compound & symmetry & theory & remark & refractive index & birefringence & measured \\
\hline
anglesite (PbSO4) & Pnma & PBE0 & of the electrons alone, at long wavelengths & 1.81 & 0.0222 & refractive index 1.8823 (anglesite, at 589 nm, anisotropic crystal), size of the birefringence 0.017 (anglesite, at 589 nm, gamma minus alpha) \\
β-gallium monosulfide & P63/mmc, #194 & r2SCAN0 & of the electrons alone, at long wavelengths & 2.27 & 0.384 & refractive index 2.715 (at 633 nm) \\
mercury indium telluride (HgIn2Te4) & I-42m, #121 & revPBE+D3 & of the electrons alone, at long wavelengths & 3.53 & 0.102 & - \\
rock-salt silver monobromide & - & RPBE & of the electrons alone, at long wavelengths & 2.32 & 0.000 & refractive index 2.252 (cubic, 293 K) \\